Simulation summary

At the HSE06 on r2SCAN geometries level, an O atom (bonded to 3 In and 1 Zn; 2.98 Å from the defect) at an O vacancy holding one H (charge -1; as H on metal; the missing O was bonded to 3 In; nearest metals In at 1.9 Å, In at 1.9 Å, In at 2.0 Å, Zn at 2.9 Å and Ga at 3.5 Å) in amorphous phase of InGaZnO4 (3 K/ps quench) (remark: such values missed their lab check; a learned potential made the glass; metals trap two of the electrons, and in HSE06 such forms are almost never as stable as charge +1; includes a lasting rearrangement of the glass) shows a ¹⁷O quadrupole coupling constant (C_Q) of -3.59 MHz.